Computed values

m-LaNbO4 (010) surface, 11.4-Å-thick slab / GGA-PBEsol / surface energy per unit area 1.00 J m⁻²
TaTiAl8 (110) surface (P2/m), 7.6-Å-thick slab / GGA-PBE / surface energy per unit area 1.28 J m⁻²
Al2PSb (11-20) surface (R3m), 4.1-Å-thick slab / SCAN (remark: doubtful: it includes the strain energy of another functional's geometry) / surface energy per unit area 0.58 J m⁻²
In3PSb2 (010) surface (Imm2), 13.4-Å-thick slab / PBE+D3(BJ) (remark: doubtful: it includes the strain energy of another functional's geometry) / surface energy per unit area 0.53 J m⁻²
TiS (11-20) surface (P-6m2), 9.8-Å-thick slab / SevenNet-l3i5 (machine-learned potential) / surface energy per unit area 1.35 J m⁻²
rutile-type ZrO2 (100) surface (P42/mnm), 9.7-Å-thick slab / DFT-LDA (remark: doubtful: it includes the strain energy of another functional's geometry) / surface energy per unit area 1.44 J m⁻² [experimental value: ZrO2 (amorphous): mean surface energy = 0.7 J/m² (surface enthalpy, derived from experimental data)]
β-Si3N4 (0001) surface, 7.3-Å-thick slab / PBE+D3 / surface energy per unit area 2.96 J m⁻² [experimental value: Si3N4 (phase not stated): mean surface energy = 1.8 J/m² (clean powder surface)]
α-quartz BeF2 (P3121), (0001) surface, 8.8 Å film / SevenNet-l3i5+D3(BJ) (machine-learned potential) / surface energy per unit area 0.95 J m⁻²
TiGeO4 (010) surface (Cmmm), 9.6-Å-thick slab / WC (remark: doubtful: it includes the strain energy of another functional's geometry) / surface energy per unit area 1.16 J m⁻²
Ti2CN (R-3m), (11-20) surface, 7.5 Å film / r²SCAN / surface energy per unit area 3.39 J m⁻²
AgLiS (100) surface (Cmcm), 6.8-Å-thick slab / DFT-LDA / surface energy per unit area 0.45 J m⁻²
InGa4As5 (100) surface (I-4), 9.1-Å-thick slab / GGA-PBEsol / surface energy per unit area 0.91 J m⁻²